{"compound": "Pd2ZrMgSb2", "space_group": "I-42d", "method": "DFT (r2SCAN)", "remark": "signs depend on the cell's orientation", "piezoelectric strain coefficient (d14) [pC/N]": 4.0, "piezoelectric strain coefficient (d36) [pC/N]": 5.1}
{"compound": "monoclinic GaTe", "space_group": "C2/m", "system": "CB electrons", "method": "r2SCAN+SOC", "highest power factor over relaxation time (with a coefficient of at least 100 microvolt per K, 600 K) [×10¹⁰ W/(m K² s)]": 33}